Calculated properties

polar o-phase ZrO2 (Pca2_1) doped with Sr on 3.12% of cation sites, with 1.56% of the O sites vacant for charge compensation and a further 3.12% vacant uncompensated, stress-free, one quasi-random Zr31SrO61 cell, uniform polarization reversal with the polar and spacer layers swapping roles / r²SCAN (remark: not checked against measurements) / switching barrier 39.4 meV per formula unit / energy of the reversed state relative to the start, with the dopants left in place 29.3 meV per formula unit / spontaneous polarization (half the charge switched along c) 44.1 μC/cm²
(2×2)-O_fcc/Ir(111) at θ_O = 0.25, C atom (in C2H6ClSi; bonded to 3 H and Si; one of 2 alike) of reacted SiMe2Cl2 (split into C2H6ClSi (on Ir and O) and Cl (on Ir)), coverage 0.98 per nm² / PBEsol ΔSCF on r2SCAN+rVV10 geometries (remark: not checked against measurements; other products may be lower) / core-level C 1s binding-energy shift (relative to C bonded to 3 H and Si in gaseous SiMe2Cl2, after adding the adsorbate-free surface's work function) -1.17 eV
bare Pd(111) substrate, ordered monolayer of the phosphonic acid C6H7O3P (R-PO(OH)2 → RPO3H* + ½ H2, R = phenyl), 5.09 molecules per nm², 2 per cell / optB88-vdW on rev-vdW-DF2 geometries (remark: not checked against measurements; r2SCAN+rVV10's magnetism here may be an artefact; without spin, though the layer may be magnetic) / reaction energy per molecule (from the uncoated surface and the gas, negative if favourable) -1.47 eV
β-Si3N4(0001) surface with 6.0 NH2/nm² and 6.0 NH/nm², reaction N-SiH(NMe2)2* + NH2 → N-SiH(NH2)(NMe2)* + NMe2 (ligand's substitution by a radical; following N-H* + SiH(NMe2)3 → N-SiH(NMe2)2* + HNMe2; the grafted Si is bonded to one NH of the surface), 1.50 nm² cell / HSE06-D3(BJ)//r2SCAN+rVV10 (remark: not checked against measurements; an electron probably moves on adsorption; the surface has already gained unpaired spins) / adsorption energy before reaction (negative if bound) -0.41 eV
pristine Ge(100) in the p(2×2) buckled-dimer reconstruction after an uptake of 6.3 Br atoms nm⁻², recoil ejection of Br from the surface, kick along the outward normal to the Br atom, which has 1 Br-Ge bond to the surface and is outermost, 1.28 nm² cell at 0 K, one trajectory after a recoil of 3.941 eV / r2SCAN molecular dynamics / rise of the Br (at 17.28 fs) 0.51 Å / rise of the Br (at 38.39 fs) 1.04 Å / rise of the Br (at 64.73 fs) 1.57 Å / rise of the Br (at 98.61 fs) 2.08 Å / rise of the Br (at 134.61 fs) 2.52 Å
substitutional Co_Ti at the coincidence-site interface of C54-structure TiSi2(001) with WC-structured TaN(0001) terminated by Ta, substituting on the most open Ti site, one solute atom per 1.38 nm², matched at 7:19 surface cells, rotated by 4.2°, TaN strained by -1.2% and -1.8%, with a the shortest axis and c the longest / r²SCAN (remark: not checked against measurements; an idealized interface, with no sites tried inside the TaN; may depend strongly on the coverage; the host has moments that may be an artifact) / segregation energy from a substitutional site in bulk TiSi2 (negative if bound) -1.36 eV
gaseous Ni(CH2CHCH2)Cp, 10 Pa in 100 Pa of N2 / unimolecular rate theory on ωB97M-V//PBE0-D3(BJ) (remark: this method missed its lab check on main-group rates; the fastest channel needs a change of spin, so may be far slower) / log10 of an upper bound on the total one-step unimolecular decomposition rate in s⁻¹ (100 °C) -13.8 / log10 of an upper bound on the total one-step unimolecular decomposition rate in s⁻¹ (200 °C) -6.6 / log10 of an upper bound on the total one-step unimolecular decomposition rate in s⁻¹ (300 °C) -1.9 / log10 of an upper bound on the total one-step unimolecular decomposition rate in s⁻¹ (400 °C) 1.4
P on Ni's site in amorphous Ni50Ta50, mean over sites / PBEsol on r2SCAN geometries (remark: not checked against measurements; a learned potential made the glass; only 2 sites gave a value; sites were chosen for an easy hop of the host's atom) / binding energy to a neighbouring Ni vacancy (positive if they attract) 0.21 eV / barrier to hop into a neighbouring Ni vacancy 1.06 eV
gaseous BMe(OH), name: hydroxo(methyl)boron / binary-encounter-Bethe (BEB) theory on G0W0 levels//ωB97X-D3(BJ) (remark: this method missed its lab check) / peak total electron-impact ionization cross section 7.16 Å²
adsorbate-free Rh(111), band of the skeletal bend at Mo bonded to five F and three Rh (mixed with the skeletal bend at Rh bonded to F and 9 Rh; skeletal bend at Rh bonded to F, Mo and 9 Rh; the lower in wavenumber of 2 such; one mode per cell) at the reacting site after the step MoF6 → MoF5* + F*, 1.0 nm² cell / r2SCAN+rVV10 (remark: such values missed their lab check in r2SCAN+rVV10; the product may have lower forms) / harmonic wavenumber 310 cm-1
the reaction AlCl3* → AlCl2* + Cl* on Al-terminated θ-CuAl2(001) precovered with 2.2 dmap per nm², 1.83 nm² cell, dmap: 1-dimethylamino-2-propoxide / harmonic transition-state theory on r2SCAN+rVV10//rev-vdW-DF2 (remark: the same calculation in rev-vdW-DF2 missed its lab check on clean surfaces' barriers; the layer rearranges into a higher form than its reference, and a lower one may exist; may be too fast, as any rise to the separated fragments isn't counted) / log10 of the reaction probability per collision from the gas (300 °C, if the layer doesn't block it) 0.0
inward P diffusion step at the NiAl(110) surface terminated by Al and Ni, 1.4 P atoms/nm², from its most stable site on the surface to that 2.15 to 4.3 Å deep / rev-vdW-DF2 (remark: not checked against measurements; the highest saddle was missed, so the barrier is only a lower bound; the saddle leads to a state with a displaced host atom) / rate prefactor (300 °C) 2.9e+12 s⁻¹